Simulation summary

formula & space group & system & functional & remark & result \\
\hline
cubic WNb(111) & Fd$\bar{3}$m & 14.8 Å thin film & hybrid DFT (HSE06) & doubtful: it includes the strain energy of another functional's geometry & surface energy per unit area 3.21 J/m^2 \\
tetragonal TiGeO$_{4}$(100) & I$\bar{4}$m2 & 9.3 Å thin film & DFT (PBEsol) & - & calculated E$_{g}$ 2.48 eV \\
hexagonal Rh$_{6}$MgSiAs$_{3}$ & P$\bar{6}$m2 & Cd$_{\mathrm{Mg}}$, with 25% cadmium & DFT (PBEsol) & - & average DOS within approximately ±0.4 eV of the Fermi level 0.456 states/eV per atom \\
trigonal MgCa$_{2}$O$_{3}$(11$\bar{2}$0) & P$\bar{3}$m1 & 6.5 Å thin film & DFT-LDA & - & E$_{vac}$ − E$_{CBM}$ 1.26 eV \\
monoclinic ordered In$_{0.5}$Al$_{0.5}$P$_{0.5}$Sb$_{0.5}$ & P2$_{1}$/m & neutral In$_{\mathrm{Al}}$, periodic cell with 32 atoms & HSEsol & - & average DOS within approximately ±0.4 eV of the Fermi level 0.231 states/eV per atom \\
hexagonal Ir$_{2}$B$_{3}$(10$\bar{1}$0) & P6$_{3}$/mmc & 5.4 Å thin film & HSE12 & doubtful: it includes the strain energy of another functional's geometry & surface energy per unit area 1.61 J/m^2 \\
tetragonal ordered Mg$_{0.5}$Cd$_{0.25}$Zn$_{0.25}$S & I$\bar{4}$2m & - & hybrid DFT (HSE06) & - & calculated maximum bandgap in the neighbourhood of the Fermi energy 3.441 eV; calculated gap between the highest occupied and lowest unoccupied levels 3.441 eV \\
InGa3AsSb3 & R3m & neutral Ga-on-In antisite, 32-atom cell, from the pure elements & DFT (PBEsol) & - & formation energy E$_{f}$ -0.27 eV \\